Q: What does MS0 give for orthorhombic Fr2Pd3Te4 (Fmmm, orthorhombic)?
A: The electron effective mass is 0.64 m_e.

Task: estimate the DFT (r2SCAN) result for FeRuCo4Ga8 (P4/mmm) (remark: doubtful: two programs disagree under PBEsol).
Answer: density of states within about 0.4 eV of the Fermi level 0.357 states/eV per atom and largest spin moment on one atom 1.896 μB

Q: What does PBE0 give for the V_Mn^{0} defect in orthorhombic Mg3MnN3 (Cmcm, orthorhombic) (supercell size: 28 atoms)?
A: The theoretical gap between filled and empty levels is 2.293 eV, the net spin moment of the cell is 1 μB and the largest spin moment on one atom is 0.961 μB.

Task: estimate the PET-OMat-S (machine-learned potential) result for Sn3GeC4 (Cm).
Answer: formation energy 0.7 eV/atom

Task: estimate the DFT (PBEsol) result for monoclinic Au3Bi2In2(110) surface (C2/m, monoclinic) (film 4.1 angstroms in thickness) (remark: doubtful: the cells may differ in a second way, such as a distortion that only some of them made, so their differences needn't come from the stated change).
Answer: surface energy 0.7 J/m2

Task: estimate the DFT (r2SCAN) result for the Sc_Ca defect in B1 CaO (1 of 16 replaced) (remark: doubtful).
Answer: substitution energy 0.7 eV

Q: What does MGGAC give for a 2D sheet of monoclinic Al2S2Se (C2/m, monoclinic) (thickness of 2 layers)?
A: The ionization potential is 6.6 eV.

Q: What does CHGNet 0.3.0 (machine-learned potential) give for orthorhombic BFe(001) surface (Pnma, orthorhombic) (film 5.9 angstroms in thickness)?
A: The surface energy is 1.7 J/m2.

Q: What does DFT (r2SCAN) give for the (100) surface of SrSeO3 (P21/m) (12.6 Å film)?
A: The mean distance to the nearest neighbour is 1.876 Å, the distance between the film's outermost nuclei is 11.39 Å and the shortest distance between two atoms is 1.693 Å.

Task: estimate the PET-OMat-S (machine-learned potential) result for WCu4Al3 (P4/mmm) (remark: doubtful: it relaxed to a cell whose proportions differ from the given one's by over 8%).
Answer: lowest optical phonon at the zone centre (negative if imaginary) 72.41 cm⁻¹

Task: estimate the TM result for cubic AtK(001) surface (Fm-3m, cubic) (film 14.4 angstroms in thickness).
Answer: surface energy 0.1 J/m2

Task: estimate the DFT (r2SCAN) result for the Si_Ge defect in trigonal Al3Ge2NiY3 (P31m, trigonal) (1 of 6 replaced).
Answer: density of states within about 0.4 eV of the Fermi level 0.426 states/eV per atom

Task: estimate the DFT-LDA result for trigonal Br6CdInTl(11-20) surface (P312, trigonal) (film 7.0 angstroms in thickness) (remark: doubtful: it includes the strain energy of another functional's geometry).
Answer: surface energy 0.2 J/m2

Q: What does SCAN+rVV10 give for the (10-11) surface of IrRh2In4 (R-3m) (3.8 Å film) (remark: doubtful: it includes the strain energy of another functional's geometry)?
A: The surface energy is 1.4 J/m2.

Task: estimate the r2SCAN+SOC result for the Zn_Al defect in tetragonal AlNb2 (I4/mcm, tetragonal) (1 of 16 replaced).
Answer: substitution energy 0.5 eV

Task: estimate the r2SCAN+SOC result for WRh3 (P63/mmc).
Answer: density of states within about 0.2 eV of the Fermi level 0.733 states/eV per atom

Task: estimate the hybrid DFT (HSE06) result for Ni substituting for Ir in YTiNbIr2 (I-4m2) (1 in 10).
Answer: density of states within about 0.4 eV of the Fermi level 0.513 states/eV per atom

Task: estimate the optB88-vdW result for Ba2Ag4Sn3Ge (Amm2) (remark: doubtful: it includes the strain energy of another functional's geometry).
Answer: energy of mixing from BaAg2Sn2 and BaAg2Ge2 in the I4/mmm structure -2.655 meV/atom

Q: What does PBEsol+D3(BJ) give for triclinic ordered AgAl0.5Ga0.5ClBr3 (P1, triclinic) (remark: doubtful: it includes the strain energy of another functional's geometry)?
A: The formation energy is -0.9 eV/atom.

Q: What does HSE03 give for orthorhombic Se3Sn2(010) surface (Pnma, orthorhombic) (film 6.0 angstroms in thickness) (remark: doubtful: the cells may differ in a second way, such as a distortion that only some of them made, so their differences needn't come from the stated change)?
A: The theoretical band gap is 1.8 eV.

Task: estimate the PBEsol+D3 result for CaSn4Se6 (Cmm2).
Answer: density of states within about 0.4 eV of the Fermi level 0.460 states/eV per atom

Task: estimate the DFT (r2SCAN) result for the (001) surface of ScCrO3 (Pnma) (7.5 Å film) (remark: not the ground state).
Answer: electron affinity 3.6 eV

Task: estimate the PET-OMat-S (machine-learned potential) result for the Pb_Te^{0} defect in orthorhombic ordered PbS0.75Te0.25 (Amm2, orthorhombic) (32-atom supercell, elemental reference states).
Answer: formation energy 2.3 eV

Task: estimate the DFT (PBEsol) result for the Te_Ti^{0} defect in tetragonal SnTe8Ti4 (I-4m2, tetragonal) (26-atom supercell, elemental reference states).
Answer: formation energy 2.5 eV